Calculated properties

Crystal; Symmetry; Case; Method; Remark; Result
a-InGaZnO4 model prepared by cooling at 270 K/ps; -; O atom (bonded to 1 In, 2 Ga and 1 Zn at 1.88 to 2.08 Å), no defects, quench #4; r2SCAN meta-GGA; "such values missed their lab check; a learned potential made the glass"; "¹⁷O NMR quadrupolar coupling parameter C_Q 1.98 MHz; quadrupole asymmetry parameter η 0.17"
the reaction Ir(acac)3(g) + 9/2 CH3CH2OH(g) → Ir(s) + 21/2 CH3CHO(g) + 3/2 C2H4(g); -; acac: acetylacetonate; RPBE//rev-vdW-DF2; this method missed its lab check, putting depositions too far uphill; "reaction energy from total electronic energies 3.13 eV; Gibbs free energy of reaction at 200 °C and 1 bar partial pressure of each gas -3.47 eV; Gibbs free energy of reaction at 300 °C and 1 bar partial pressure of each gas -4.65 eV; Gibbs free energy of reaction at 400 °C and 1 bar partial pressure of each gas -5.82 eV"
a-SiO2 (4.1 OH/nm²); -; "reaction O-H* + MoO2Cl2 → O-MoO2Cl* + HCl at a full inhibitor layer of butyl(dimethylamino)dimethylsilane (bound by SiMe2(nBu)(NMe2) + H* → SiC6H15* + C2H7N; 2.1 per nm²), less one molecule per cell,, 1.45 nm² supercell"; r²SCAN+rVV10; "not checked against measurements; one patch of a glass that a learned potential made; the slab has a lower form"; "apparent barrier (transition state vs. separated reactants) 0.04 eV; activation energy from the adsorbed state 0.73 eV; ΔE, separated reactants → adsorbed products -0.42 eV; reaction energy from the separated reactants to the separated products 0.01 eV"
thermal ALD cycle MoO2Cl2 → purge → SiH2I2 → purge for MoSi2 on Si-terminated MoSi2(112) of the tetragonal phase; -; doses: 10 Pa for 2 s then 100 Pa for 10 s, with 5 s purges; a mean-field microkinetic model on r²SCAN+rVV10//rev-vdW-DF2 (worse than guessing on published processes); "this model missed its lab check; some by-products' volatility is assumed; saturation is unsure, as dense layers rebuild the surface; no growth of MoSi2, with solid SiO2 favoured; that may be false, as this functional puts deposition too far uphill"; "net Mo loading per cycle at T = 200 °C 0.00 atoms/nm²; net Si loading per cycle at T = 200 °C 0.00 atoms/nm²; net Mo loading per cycle at T = 400 °C 0.00 atoms/nm²; net Si loading per cycle at T = 400 °C 0.00 atoms/nm²"
interstitial C at the Σ3 (111)[1-10] symmetric tilt grain boundary in bcc Mo; -; one C atom per 0.17 nm² of boundary, pulled along its normal at 0 K with the lateral lattice held, 30-site bicrystal 4.5 Å across at its narrowest with boundaries 14 Å apart, strain counted from the clean bicrystal's length, tension positive; DFT (PBEsol); "not fully relaxed; a rearranged structure's, as it has already given way in part"; "normal component of stress at 27.75% extension 28.6 GPa; normal component of stress at 28.5% extension 28.4 GPa; normal component of stress at 30% extension 27.8 GPa"
CH3C(CH)C(CH2)CH2* on Ru(10-15); -; -; optB88-vdW//rev-vdW-DF2; the same calculation in rev-vdW-DF2 missed its lab check; formation energy ΔE_f with respect to gaseous CH4 and H2 3.69 eV
B2H6/a-HfO2 with 6.7 surface OH groups per nm²; -; intact molecule, surface coverage 0.84 nm^-2; r²SCAN+rVV10; one small patch, and a learned potential made the glass; "energy cost of deforming the surface to its adsorbed geometry 0.01 eV; ΔE_def of the adsorbate 0.01 eV; interaction energy of the strained adsorbate and surface in the distortion/interaction analysis -0.59 eV; nonlocal dispersion contribution to the adsorption energy -0.30 eV"
diamond cubic Si; -; Ge_{Si}-N_{Si} complex, charge 0, spin 1/2, about C3v symmetry, nucleus: Si with 3 Si at 2.34 to 2.35 Å and 1 Ge at 2.37 Å, 2.37 Å from the atom with the most spin, mean of 3 alike; HSE06 hybrid DFT; "sensitive to the k-mesh; the isotropic part lacks core polarization"; "²⁹Si A-tensor principal component of least magnitude 0.64 MHz; median-magnitude eigenvalue of A(²⁹Si) 7.56 MHz; ²⁹Si principal hyperfine coupling constant of largest magnitude 9.19 MHz"
CuAu-I Ga0.5Al0.5As; -; Cd_{Ga} defect, ordered alloy; r2SCAN meta-GGA; -; "shortest Cd–As bond length, q = -1 2.60 angstrom; distance of the Cd atom from the lattice site, charge -1 0.01 angstrom"
GaN; P63mc; recoiling Ga atom, wurtzite structure, bonded to 4 N, 192-atom cell at 0 K, kicked about 3° off the line of one of its bonds, away from that neighbour, 67° from pointing at a bonded neighbour, 72° from the c axis, on a line that passes 1.3 Å from the Ga atom 4.3 Å ahead, one trajectory after a recoil of 24.8 eV; r²SCAN molecular dynamics; -; "time of maximum potential energy 95.7 fs; PKA displacement magnitude Δr at maximum E_pot 3.40 angstrom; Ga–Ga distance of closest approach in the simulation cell 1.92 angstrom; minimum Ga–N distance reached in the cell 1.69 angstrom; N–N distance of closest approach in the simulation cell 2.72 angstrom"
electron-impact fragmentation of RuCl2(CO)2 gas into the anion RuCl2(CO)⁻ and the cation CO⁺; -; -; ωB97M-V//ωB97X-D3(BJ); not checked against measurements; thermodynamic threshold (T = 0 K) 12.46 eV
amorphous oxide with a metal composition of In:Ga:Zn = 4:2:3; -; "O atom (bonded to 1 In and 2 Zn; 3.81 Å from the defect) at an O vacancy holding one H (charge +1; as H on metal; the missing O was bonded to 2 In and 2 Zn; nearest metals Zn at 1.8 Å, Zn at 1.9 Å, In at 2.0 Å, In at 2.6 Å and In at 3.7 Å)"; LAK on r²SCAN geometries; "such values missed their lab check; a learned potential made the glass"; ¹⁷O NMR quadrupolar coupling parameter C_Q 4.55 MHz
unsupported (111) nanosheet comprising 5 cationic layers of orthorhombic Pca21-ZrO2; -; polar axis along c, 3 NH3 adsorbed on each surface per 46 Å² cell; r²SCAN+rVV10; not checked against measurements; "mean bond distance to the cation for 1-coordinate NH3 on the negatively polarised face 2.42 angstrom; mean Bader charge of NH3 ligands bound to 1 cation on the face at the negative end of the polarization 0.03 e; mean d(M–O_2c) at the P⁻ surface 2.05 angstrom; average Bader charge of 2-fold cation-coordinated oxygen at the negatively polarized surface -1.30 e; mean d(M–O_3c) at the P⁻ surface 2.13 angstrom; average Bader charge of 3-fold cation-coordinated oxygen at the negatively polarized surface -1.33 e"
alpha-Al2O3; R-3c; Ge on Al's site next to a vacancy of O, charge -2, spin 1/2, about C1 symmetry, nucleus: O with 4 Al at 1.84 to 2.19 Å, 3.3 Å from the atom with the most spin; PBEsol on HSE06 geometries; -; "a_iso(¹⁷O) -45.7 MHz; oxygen-17 anisotropic hyperfine constant b, defined by A∥ = a + 2b -4.59 MHz; ¹⁷O C_Q 2.12 MHz; net unpaired spin inside the atomic Voronoi polyhedron 0.043 electrons"
gaseous InH2(iPr); -; name: dihydrido(isopropyl)indium; binary-encounter-Bethe (BEB) theory on Hartree-Fock orbitals with an ωB97M-V threshold; not checked against measurements; "σ_ion (total, electron impact, 70 eV) 13.2 Å²; σ_ion (total, electron impact, 100 eV) 12.8 Å²; σ_ion (total, electron impact, 200 eV) 10.2 Å²; σ_ion (total, electron impact, 500 eV) 6.10 Å²; σ_ion (total, electron impact, 1000 eV) 3.74 Å²"
NiSi (MnP-type), (111) twin boundary, As on Si site; -; solute swapped for a Si atom 1.6 Å from the plane of the boundary, one per 1.14 nm² of boundary area; r2SCAN meta-GGA; not checked against measurements; E_seg relative to a substitutional site in bulk NiSi (negative if bound) -0.31 eV